First-principles data

crystal, symmetry, system, method, remark, result
tetragonal YAg2, "I4/mmm, No. 139", shear strain of +0.75% between the [110] and [001] directions, AM05, -, density of states within about 0.2 eV of the Fermi level 0.428 states/eV per atom; mean Fermi velocity 5.576 10⁵ m/s
L21 NbRu2Al, -, -, optB88-vdW, -, density of states within about 0.2 eV of the Fermi level 0.071 states/eV per atom; shear modulus (Hill average) 114.5 GPa; Young's modulus (Hill average) 295.0 GPa; elastic constant C11 399.2 GPa; elastic constant C12 148.2 GPa; elastic constant C44 107.8 GPa
orthorhombic WMo, "Cmme, No. 67", +3% (100) biaxial strain, r2SCAN meta-GGA, -, "density of states within about 0.2 eV of the Fermi level 0.497 states/eV per atom; mean Fermi velocity 7.267 10⁵ m/s; mean in-plane stress, positive in tension 15.59 GPa"
monoclinic VSnS4, "P2/m, No. 10", +1.5% (100) biaxial strain, DFT-LDA, -, density of states within about 0.2 eV of the Fermi level 0.485 states/eV per atom; spin polarisation near the Fermi level 47.42 %; largest spin moment on one atom 0.870 μB
trigonal TiVI6, "P-31m, No. 162", uniaxial [0001] strain of +0.5%, DFT-LDA, -, density of states within about 0.2 eV of the Fermi level 0.742 states/eV per atom; spin polarisation near the Fermi level 66.00 %; largest spin moment on one atom 1.997 μB
tetragonal TaNbCo6, "P4/mmm, No. 123", +0.8% (001) biaxial strain, GGA-PBE, -, density of states within about 0.2 eV of the Fermi level 0.976 states/eV per atom
tetragonal La2NiZnSb4, "P-4m2, No. 115", -, revTPSS, -, density of states within about 0.2 eV of the Fermi level 0.309 states/eV per atom
rhombohedral Hg2AsI, "R-3m, No. 166", -, MS2, -, density of states within about 0.2 eV of the Fermi level 0.414 states/eV per atom; mean Fermi velocity 6.199 10⁵ m/s
hexagonal RbC8, "P6/mmm, No. 191", +3% (0001) biaxial strain, r2SCAN+D3(BJ), -, density of states within about 0.2 eV of the Fermi level 0.230 states/eV per atom
monoclinic PtNiGeSi, "Pm, No. 6", +1% (010) biaxial strain, GGA-PBE, -, "density of states within about 0.2 eV of the Fermi level 0.373 states/eV per atom; energy relative to the unstrained cell 1.617 meV/atom; mean in-plane stress, positive in tension 1.804 GPa"
inverse Heusler Fe2NiSi, -, at p = 15 GPa, MS2, -, density of states within about 0.2 eV of the Fermi level 0.558 states/eV per atom; mean Fermi velocity 4.213 10⁵ m/s; spin polarisation near the Fermi level -28.45 %; largest spin moment on one atom 2.559 μB
hexagonal Ba2PtAuAs2, "P-6m2, No. 187", -, GGA-PBEsol, -, density of states within about 0.2 eV of the Fermi level 0.363 states/eV per atom
cubic Ti3TlC, "Pm-3m, No. 221", cell parameters taken from Ti3AlC, MS2, -, density of states within about 0.2 eV of the Fermi level 0.726 states/eV per atom
φ-AgIn2, -, -0.8% (001) biaxial strain, DFT-LDA, "doubtful: the k-mesh, or the interpolation on it, may be too coarse", "density of states within about 0.2 eV of the Fermi level 0.368 states/eV per atom; energy relative to the unstrained cell 0.849 meV/atom; mean in-plane stress, positive in tension -1.049 GPa"
orthorhombic Cu6ZnBi, "Pmm2, No. 25", +2% (010) biaxial strain, DFT-LDA, -, density of states within about 0.2 eV of the Fermi level 0.278 states/eV per atom
trigonal TiWC, "P3m1, No. 156", -, GGA-PBEsol, -, density of states within about 0.2 eV of the Fermi level 0.360 states/eV per atom; mean Fermi velocity 2.158 10⁵ m/s